Simulation summary

* YScIn2N4 in C2/m, Ge substituting for In (site 2 of 2), 25% Ge: HSE06 calculated largest eigenvalue gap in the neighborhood of the Fermi level 1.884 eV, calculated E$_{LUMO}$ − E$_{HOMO}$ 0.000 eV
* tetragonal HfPdCu in P4/mmm, tetragonal: PBEsol E$_{form}$ -0.53 eV per atom
* monoclinic Hf$_3$TaPt$_4$Si$_4$ in Pm, monoclinic: r2SCAN E$_{form}$ -1.06 eV per atom
* tetragonal LaScGa$_2$ in P4/mmm, tetragonal, neutral lanthanum-on-gallium antisite defect, 32-atom supercell, referenced to the pure elements: PBEsol formation enthalpy 1.76 eV
* monoclinic Y$_6$ZnTe$_3$S$_2$ in C2/m, monoclinic, neutral interstitial tellurium, simulation box of 36 atoms: HSE06 (remark: doubtful: a label or description may not fit the structure that was computed) N(E) within ~0.4 eV of E$_F$ 0.367 states/eV per atom
* monoclinic europium(II) molybdate in C2/c, monoclinic, fluorine dopant on an oxygen site, substituted fraction x = 1/16: PBEsol total magnetization of the cell 29 μ_B, largest atomic spin magnetic moment 6.498 μ_B
* tetragonal CrAl$_8$ in I4/mmm, tetragonal, neutral chromium-on-aluminum antisite defect (next to 11 Al and 1 Cr), simulation box of 27 atoms: HSE06 (remark: doubtful) total magnetization of the cell 13.97 μ_B
* triclinic La$_{13}$Zn$_2$ in P-1, triclinic, neutral lanthanum-site vacancy (site 1 of 7), 30-atom supercell, La-rich conditions: vdW-DF-C09 (remark: doubtful: it includes the strain energy of another functional's geometry) formation enthalpy 1.94 eV
* rhombohedral ordered In$_{0.2}$Ga$_{0.8}$As$_{0.6}$Sb$_{0.4}$ in R3m, rhombohedral, lead dopant on a gallium site (next to 3 As and 1 Sb), substituted fraction x = 1/12: mTASK N(E) within ~0.4 eV of E$_F$ 0.090 states/eV per atom
* Pb7Se4Te3 in Immm, neutral H interstitial, 28-atom cell, from the pure elements: AM05 (remark: doubtful: it includes the strain energy of another functional's geometry) formation enthalpy 1.18 eV
* SnGe6Se5Te2 in Imm2: r2SCAN unit cell dimension a 3.995 Å, length of lattice vector b 5.828 Å, c 30.63 Å, density ρ 5.610 g cm⁻³, mean NN distance 2.676 Å, average bond length from Se to its 6 closest atoms 2.947 Å
* BaMg, (101) film, around 12 angstroms thick, outermost barium swapped out for strontium: HSE06 N(E) within ~0.2 eV of E$_F$ 0.735 states/eV per atom
* trigonal In$_3$Al$_2$GaSb$_6$ in P31m, trigonal: PBEsol compression modulus 47 GPa
* hexagonal LaAg$_3$Zn$_2$ in P6/mmm, hexagonal, neutral interstitial lanthanum, simulation box of 36 atoms: LDA (remark: doubtful: a label or description may not fit the structure that was computed) N(E) within ~0.4 eV of E$_F$ 0.481 states/eV per atom
* trigonal TlSbTeO$_6$ in P312, trigonal, neutral interstitial thallium, simulation box of 27 atoms: HSE06 calculated largest eigenvalue gap in the neighborhood of the Fermi level 2.195 eV, calculated E$_{LUMO}$ − E$_{HOMO}$ 0.000 eV
* orthorhombic zirconium monogermanide in Pnma, orthorhombic, arsenic dopant on a germanium site, substituted fraction x = 1/16: r2SCAN substitution energy E$_{sub}$ -0.12 eV
* monoclinic PtPdSi$_2$ in P2$_1$/m, monoclinic: r2SCAN N(E) within ~0.4 eV of E$_F$ 0.256 states/eV per atom
* Ca2MnO4 in Cmce, neutral O vacancy (6-fold site), 28-atom cell: r²SCAN+rVV10 (remark: not the ground state) calculated largest eigenvalue gap in the neighborhood of the Fermi level 0.445 eV, calculated E$_{LUMO}$ − E$_{HOMO}$ 0.000 eV
* Y3Sc4N7 in R-3m: SCAN0 calculated largest eigenvalue gap in the neighborhood of the Fermi level 1.805 eV, calculated E$_{LUMO}$ − E$_{HOMO}$ 1.805 eV
* tetragonal bismuth sodium titanate in P4mm, tetragonal, neutral titanium-site vacancy, 40-atom supercell, referenced to the pure elements: LDA (remark: doubtful: it includes the strain energy of another functional's geometry) formation enthalpy 12.14 eV
* monoclinic Sb$_3$O$_4$Cl in P2/c, monoclinic, neutral chlorine-site vacancy, 32-atom supercell, referenced to the pure elements: SCAN (remark: doubtful: it includes the strain energy of another functional's geometry) formation enthalpy 3.42 eV
* tetragonal Co$_2$Al$_3$(101) surface in I4/mmm, tetragonal, 8.6-Å-thick slab: r2SCAN (remark: doubtful) surface energy σ 2.46 J/m²
* rhombohedral Ba$_3$NiO$_4$ in R-3c, rhombohedral: HLE16 largest atomic spin magnetic moment 1.240 μ_B
* monoclinic Ca$_2$PtLi in Cm, monoclinic: SCAN N(E) within ~0.4 eV of E$_F$ 0.508 states/eV per atom